First-principles data

Crystal; Symmetry; System; Theory; Remark; Result
an isolated pair of neutral Fe and Ta atoms; -; lowest electronic state found, relative to the separate atoms; scalar-relativistic LDA; not checked against measurements; "pair potential V(r) at r = 0.3 Å 10372.8 eV; pair potential V(r) at r = 0.35 Å 6871.1 eV; pair potential V(r) at r = 0.4 Å 4638.3 eV; pair potential V(r) at r = 0.45 Å 3216.2 eV; pair potential V(r) at r = 0.5 Å 2293.2 eV; pair potential V(r) at r = 0.6 Å 1228.5 eV"
zirconium substituted on the hafnium site at the 180° domain wall on (100) in ferroelectric Pca2_1 HfO₂; -; with the tetragonal pattern reversed and the polar layers in register, charge 0, defect at (0, 0, 0) of the non-polar parent's cell, one defect per 51 Å² of wall; LDA on r2SCAN+rVV10 geometries; not checked against measurements; "domain-wall binding energy of the defect (positive = bound) 0.029 eV; absolute value of the defect energy difference between the two domains 0.000 eV"
ZrSi₂; Cmcm; Zr-site vacancy; RPBE; "the same calculation in r2SCAN missed its lab check on diffusion in compounds; a lower path may exist"; "activation energy for migration along [100] 4.80 eV; activation energy for diffusion along a (formation + migration), stoichiometric crystal at 300 °C 5.81 eV; migration barrier along c 4.93 eV; activation enthalpy for diffusion parallel to c, ΔHf + ΔHm, at stoichiometry and 300 °C 5.94 eV"
water-induced Ge–Si bond scission in aqueous GeH₂(OH)-SiH₃ (a molecular model of SiGe); -; +3 explicit H2O, pure H2O, direct, no adduct; ωB97M-V/C-PCM//B3LYP-D4; "this method missed its lab check; the change with temperature is unreliable; ωB97M-V's barriers for Ge and SiGe are far above those from measured etch rates"; "log10 of the pseudo-first-order Eyring rate constant per bond in s⁻¹ at 80 °C in pure water -14.6; log10 of the pseudo-first-order Eyring rate constant per bond in s⁻¹ at 160 °C in pure water -10.9"
rearrangement of adsorbed Ta(NH₃)Cl to adsorbed Ta(HCl)(NH₂) on the N-terminated (101̄1) surface of ε-TaN; -; -; rev-vdW-DF2; this method puts whole depositions too far uphill; reaction energy with each species adsorbed separately 1.54 eV
gas-phase reaction BH2(NH2) → BH(NH2) + H; -; -; a collision-limit estimate on CCSD(T)//PBE0-D3(BJ); not checked against measurements; "maximum possible log10 k∞ at 200 °C, k∞ in s⁻¹ -31.9; maximum possible log10 k∞ at 300 °C, k∞ in s⁻¹ -23.3; maximum possible log10 k∞ at 400 °C, k∞ in s⁻¹ -17.3"
layer of Br adatoms on the Si-terminated (101̄2) surface of NbSi₂; -; lateral cell area: 1.53 nm²; rev-vdW-DF2; "the surface itself rearranges; may be far too high, as forms that rebuild the surface were set aside"; "work function at an adsorbate density of 10.4 nm⁻² 5.18 eV; Bader net charge per adsorbed species (mean) at 10.4/nm² -0.52 e"
diamond cubic Si; -; substitutional Zn paired with the vacancy, most stable configuration of each charge state; DD-r2SCAN; -; "relaxation volume ΔV_rel of the 0 charge state -23.9 Å3; biaxial strain coefficient of the formation energy, (001) plane, tensile strain positive, charge state q = 0 186 meV/%; rate of change of the formation energy with uniaxial-stress tensile strain along [110], q = 0, lowest value over orientations 46 meV/%; strain sensitivity of the defect formation energy under [110] uniaxial tensile stress, signed maximum over orientations (q = 0) 129 meV/%"
aqueous deprotonation reaction [VO₂(H₂O)₄]⁺ → [VO(OH)₃] + H⁺ + 2 H₂O; -; -; PBE0-D3(BJ)/SMD//B3LYP-D4 with no outer waters and a literature proton hydration energy; "the same calculation in ωB97M-V/SMD missed its lab check; the method's mean absolute error on like measurements is 4.1 log units"; dissociation constant (pKa, 25 °C) -10.5
the gas-phase dissociative electron attachment e⁻ + HfOBr → HfBr⁻ + O; -; -; r2SCAN-D4//ωB97X-D3(BJ); not checked against measurements; thermochemical reaction threshold ΔE(0 K) 7.15 eV
the gas-phase reaction BMe2(vinyl) → BMe2 + vinyl; -; -; a collision-limit estimate on CCSD(T)//PBE0-D3(BJ); not checked against measurements; "maximum possible log10 k∞ at 200 °C, k∞ in s⁻¹ -32.8; maximum possible log10 k∞ at 300 °C, k∞ in s⁻¹ -23.6; maximum possible log10 k∞ at 400 °C, k∞ in s⁻¹ -17.2"
amorphous In-Ga mixed oxide with a molar In-to-Ga ratio of 1:2; -; "Ga atom (bonded to 4 O; 3.84 Å from the defect) at an O vacancy holding one H (charge -1; as H on metal; the missing O was bonded to 4 In; nearest metals In at 2.0 Å, In at 2.1 Å, In at 2.2 Å, In at 2.8 Å and Ga at 3.3 Å)"; r2SCAN; "not checked against measurements; a learned potential made the glass; metals trap two of the electrons, and in HSE06 such forms are almost never as stable as charge +1; without the cell's charged background, about 0.2 eV higher per unit of positive charge; with the core hole its sign may differ"; "Ga 1s binding energy shift in the initial-state approximation, relative to the Ga mean in the pristine film -0.10 eV; initial-state contribution to the Ga 1s binding energy shift, referenced to the same atom with no defect present -0.13 eV"
surface reaction CH₃N(C)CH₂CNCH(ads) + O(ads) → CH₃N(C)CH₂CNC(ads) + OH(ads) on Ni(111); -; -; optB88-vdW//rev-vdW-DF2; not checked against measurements; reaction energy with each species adsorbed separately 0.00 eV
In-Ga-Zn oxide (amorphous, 2:1:1 metal atomic ratio); -; "In atom (bonded to 5 O; 3.15 Å from the defect) at interstitial H (charge -1; as H on metal; nearest metals Ga at 1.5 Å, In at 2.3 Å, In at 2.9 Å, In at 3.1 Å and In at 3.3 Å)"; LAK on r2SCAN geometries; "such values missed their lab check, which had only other elements; a learned potential made the glass; usually not the lowest form at this charge; includes a lasting rearrangement of the glass"; ¹¹⁵In nuclear quadrupole coupling constant (C_Q) -356 MHz
an isolated pair of neutral F and Ne atoms; -; lowest electronic state found, relative to the separate atoms; scalar-relativistic ωB97M-V; not checked against measurements; "pair potential V(r) at r = 0.07 Å 11654.9 eV; pair potential V(r) at r = 0.1 Å 6915.8 eV; pair potential V(r) at r = 0.125 Å 4848.6 eV; pair potential V(r) at r = 0.15 Å 3571.3 eV; pair potential V(r) at r = 0.2 Å 2156.8 eV; pair potential V(r) at r = 0.25 Å 1413.4 eV"
regular Hf-O bond near the interface of monoclinic HfO2(001) on amorphous SiO2; -; 0.3 Å into the monoclinic HfO2 from interface 1, total charge 0, reaction: Hf-O + H2O → Hf-OH + H-O; RPBE; "one path at one site in one model; not checked against measurements"; "relative energy of the initial state (zero: separated neutral site and H₂O gas molecule) -0.09 eV; TS energy referenced to the separated reactants, neutral site and gas-phase H₂O 1.23 eV; energy of the final state with respect to the neutral site plus free H₂O 0.47 eV"